First-principles data

Compound; Symmetry; System; Functional; Result
pyrite cobalt disulfide; -; j: 0.44, double counting: fixed, bands: r2scan, kelvin: 600; r2SCAN+DMFT at 600 K with J = 0.44 eV and a fixed double counting; relative DMFT spectral weight of the magnetic ions at the poorer gap edge (taken as 0 for no gap or a gap set by a wide band) 0.00 %
tetragonal Ni2Fe4Y3Ge6; #139; -; DFT-r2SCAN; mean atomic volume 16.4 A^3/atom
GeTcO4; I41md; -; DFT-r2SCAN; "max. AM spin splitting 0.80 eV; average altermagnetic (AM) splitting of opposite-spin bands 0.162 eV; energy gain of the most stable altermagnetic configuration over the lowest non-altermagnetic one 20.4 meV per magnetic atom"
monoclinic NiCu3Si4O12; #10; -; r2SCAN+U; formation energy -2.19 eV per atom
monoclinic Ru2SnFe2Mg2O12; #12; -; DFT-r2SCAN; net spin moment 0.00 μB per atom
orthorhombic Al5BeAu3; #44; -; DFT-r2SCAN; mean atomic volume 17.4 A^3/atom
Ca4SnO5; P4/n; -; DFT-r2SCAN; mean atomic volume 14.3 A^3/atom
trigonal VTaC; #156; (01-11) surface; DFT-r2SCAN; surface formation energy 2.58 J m-2